When a Ga atom (bonded to 4 O at 1.83 to 1.93 Å) in a-InGaZnO4 (melt-quench model no. 8, without defects) is calculated with r²SCAN (remark: such values missed their lab check; a learned potential made the glass), the ⁷¹Ga quadrupole coupling constant (C_Q) is 21.8 MHz and the η_Q is 0.35. We ran r²SCAN on a Ga atom (with a share of the trapped electrons; neighbours O at 1.87 and 1.91 Å; H at 1.66 Å; nearest metal Ga at 2.41 Å; 1.66 Å from the defect) at an O vacancy holding one H (charge -1; as H on metal; the missing O was bonded to 4 Ga; nearest metals Ga at 1.9 Å, Ga at 2.1 Å, Ga at 2.2 Å, Ga at 2.3 Å and Ga at 3.2 Å) in a-Ga2O3 (remark: such values missed their lab check; a learned potential made the glass; metals trap two of the electrons, and in HSE06 such forms are almost never as stable as charge +1) and found that its ⁷¹Ga quadrupole coupling constant (C_Q) is -20.6 MHz and its η_Q is 0.84. We ran r²SCAN on a Ga atom (bonded to 4 O; 3.37 Å from the defect) at an O vacancy (charge +2; the missing O was bonded to 3 Ga; nearest metals Ga at 2.0 Å, Ga at 2.1 Å, Ga at 2.2 Å, Zn at 2.7 Å and Zn at 3.1 Å) in a-In–Ga–Zn–O with cation ratio In:Ga:Zn = 1:2:1 (remark: such values missed their lab check; a learned potential made the glass) and found that its ⁷¹Ga quadrupole coupling constant (C_Q) is -10.5 MHz and its η_Q is 0.74.